DFT results

Within DFT (LDA), polar orthorhombic (Pca21) ZrO2 with Sc on 12.5% of the cation sites and compensating vacancies on 3.12% of the O sites ((001) film at +2% biaxial strain, one quasi-random Zr28Sc4O62 cell, single domain, axis 1 the long one and 3 along the polarization as counted from fluorite) (remark: not checked against measurements) is found to have a stiffness tensor element c11 of 290 GPa, a stiffness tensor element c22 of 364 GPa, a stiffness tensor element c33 of 368 GPa, a stiffness tensor element c23 of 120 GPa, a stiffness tensor element c13 of 105 GPa and a stiffness tensor element c12 of 97 GPa.